First-principles data

[transition-state theory on rev-vdW-DF2//r2SCAN+rVV10] (110)-oriented Mo with a (2×1) superstructure of O in threefold hollows (one O per two surface Mo atoms), reaction Hf(NMe2)4 → C8H23HfN4* + H* (by C-H scission, on the surface's metal atoms; Hf(NMe2)4 = tetrakis(dimethylamido)hafnium) at a full inhibitor layer of butanethiol (bound by BuSH → C4H9S* + ½ H2; 5.0 per nm²), less one molecule per cell,, 1.82 nm² cell, gas at 10 Pa (remark: not checked against measurements; a product has no bond to the surface, and might desorb; an unconfirmed saddle; the inhibitors move aside, over an unknown barrier; the reference layer relaxed to a lower form; with estimated vibrations): log10 of the reverse rate constant in s⁻¹ (250 °C) = 8.8
[transition-state theory on optB88-vdW//r2SCAN+rVV10] bare TiN(100) surface, reaction MoO2Cl2 → MoO2Cl* + Cl* at a full inhibitor layer of 2,2,6,6-tetramethyl-3,5-heptanedione (enol) (bound by Hthd → C11H19O2* + ½ H2; 1.7 per nm²), 1.78 nm² cell, gas at 10 Pa (remark: not checked against measurements; from a constrained structure, not a true saddle; its electronic state is in doubt; the rate leaves out the wait in a deeper state, so may be far too fast; the top may be a constrained point on the way into the layer; with estimated vibrations): log10 of the reverse rate constant in s⁻¹ (400 °C) = -6.4, log10 of the reaction probability per collision (400 °C) = 0.0
[transition-state theory on rev-vdW-DF2//r2SCAN+rVV10] bare W(110) surface, reaction C3H7Si* → C3H7* + Si* at a full inhibitor layer of trichloro(propyl)silane (bound by Si(nPr)Cl3 → SiC3H7* + 3 Cl*; 1.3 per nm²), 1.48 nm² cell (remark: r2SCAN+rVV10 missed its lab check on layers' densities and losses; the products may lie far above their lowest places; with estimated vibrations): log10 of the reverse rate constant in s⁻¹ (250 °C) = 10.5
[transition-state theory on r2SCAN+rVV10] amorphous HfO₂ with 6.7 OH per 100 Å² of surface, reaction O-H* + Si(nPr)Cl3 → O-Si(nPr)Cl2* + HCl (Si(nPr)Cl3 = trichloro(propyl)silane), 1.19 nm² cell, gas at 10 Pa (remark: this method missed its lab check on sticking probabilities; a higher saddle may lie on the way; one patch of a glass that a learned potential made; other bonds change too; the saddle may be that of another motion): log10 of the reverse rate constant in s⁻¹ (250 °C) = 4.7, log10 of the reaction probability per collision (250 °C) = -1.8
[transition-state theory on rev-vdW-DF2//r2SCAN+rVV10] bare Ru(0001) surface, reaction RuO4 → RuO3* + O* at a full inhibitor layer of butanethiol (bound by BuSH → C4H9S* + ½ H2; 5.7 per nm²), 1.57 nm² cell, gas at 10 Pa (remark: not checked against measurements; each molecule is taken to wait as the bound ion; from a constrained structure, not a true saddle; the inhibitors move aside, over an unknown barrier; the rate leaves out the wait in a deeper state, so may be far too fast; the top may be a constrained point on the way into the layer; with estimated vibrations): log10 of the reverse rate constant in s⁻¹ (250 °C) = -18.3, log10 of the reaction probability per collision (250 °C) = -9.8
[transition-state theory on rev-vdW-DF2//r2SCAN+rVV10] bare Co(0001) surface, reaction HfCp2Me2 → C12H15Hf* + H* (by C-H scission; HfCp2Me2 = bis(cyclopentadienyl)dimethylhafnium), 0.84 nm² cell, gas at 10 Pa (remark: this method missed its lab check on sticking probabilities; crowded by its periodic images; other bonds change too): log10 of the reverse rate constant in s⁻¹ (250 °C) = 7.1
[transition-state theory on r2SCAN+rVV10] disordered RuO2 layer on Ru(0001), with 3.8 OH per nm² (a model of ruthenium's native oxide), reaction O-H* + Hf(NEtMe)4 → O-Hf(NEtMe)3* + HNEtMe (Hf(NEtMe)4 = tetrakis(ethylmethylamido)hafnium), 1.57 nm² cell, gas at 10 Pa (remark: this method missed its lab check on sticking probabilities; a lower path may exist; a lower, reacted state exists; a structure isn't fully relaxed; assumes that the by-product leaves before the product settles; its electronic state is in doubt; one patch of a glass that a learned potential made; with estimated vibrations): log10 of the reverse rate constant in s⁻¹ (250 °C) = 7.6
[transition-state theory on rev-vdW-DF2//r2SCAN+rVV10] amorphous SiO2 with 4.1 OH per nm², reaction O-[C3H9Si]* + Ni(dmap)2 → O-Ni(dmap)* + [C3H9Si]dmap (Ni(dmap)2 = bis(1-dimethylamino-2-propoxo)nickel) at a full inhibitor layer of (dimethylamino)trimethylsilane (bound by SiMe3(NMe2) + H* → SiC3H9* + C2H7N; 2.8 per nm²), 1.45 nm² cell, gas at 10 Pa (remark: not checked against measurements; a higher saddle may lie on the way; one patch of a glass that a learned potential made; the slab has a lower form; with estimated vibrations): log10 of the reverse rate constant in s⁻¹ (250 °C) = 5.8, log10 of the reaction probability per collision (250 °C) = -33.2
[transition-state theory on rev-vdW-DF2//r2SCAN+rVV10] bare Cu(111) surface, reaction HfCp(NMe2)3 → C11H22HfN3* + H* (by C-H scission; HfCp(NMe2)3 = (cyclopentadienyl)tris(dimethylamido)hafnium) at a full inhibitor layer of butanoic acid (bound by nPrCOOH → C4H7O2* + ½ H2; 6.1 per nm²), less one molecule per cell,, 1.48 nm² cell, gas at 10 Pa (remark: not checked against measurements; a higher saddle may lie on the way; a product has no bond to the surface, and might desorb; an unconfirmed saddle; the inhibitors move aside, over an unknown barrier; with estimated vibrations): log10 of the reverse rate constant in s⁻¹ (250 °C) = -2.4
[transition-state theory on optB88-vdW//r2SCAN+rVV10] F/NH-terminated amorphous Si₃N₄ (4.3 F nm⁻², 4.3 NH nm⁻²), reaction Ru(PhEt)(Et-chd) → Ru(PhEt)* + Et-chd (Ru(PhEt)(Et-chd) = (1-ethyl-1,4-cyclohexadiene)(ethylbenzene)ruthenium), 1.16 nm² cell, gas at 10 Pa (remark: r2SCAN+rVV10 missed its lab check on sticking probabilities; a higher saddle may lie on the way; a lower path may exist; an approximate top, which may be no true saddle; its edge-sharing tetrahedra may be unusually reactive; one patch of a glass that a learned potential made; the slab has a lower form): log10 of the reverse rate constant in s⁻¹ (250 °C) = 1.9, log10 of the reaction probability per collision (250 °C) = -12.8
[transition-state theory on rev-vdW-DF2//r2SCAN+rVV10] germanium (100) surface, 2×1 dimer reconstruction, with one hydrogen atom on each dimer atom, reaction Ge-H* + MoF6 → Ge-F* + MoHF5, 1.28 nm² cell, gas at 10 Pa (remark: this method missed its lab check on sticking probabilities; a higher saddle may lie on the way; the path was followed in a higher electronic state): log10 of the reverse rate constant in s⁻¹ (250 °C) = 11.4, log10 of the reaction probability per collision (250 °C) = -8.5
[transition-state theory on rev-vdW-DF2//r2SCAN+rVV10] amorphous TiO2 with 4.1 OH per nm², carrying the product of O-H* + RuCpEt(CO)2 → O-Ru(C5H5)(CO)2* + C2H6, reaction Ru(C5H5)(CO)2* + H2 → RuH(C5H5)(CO)2* + H* (with that H on an atom that held the fragment), 1.46 nm² cell, gas at 10 Pa (remark: not checked against measurements; a product has no bond to the surface, and might desorb; one patch of a glass that a learned potential made; other bonds change too): log10 of the reverse rate constant in s⁻¹ (250 °C) = -2.2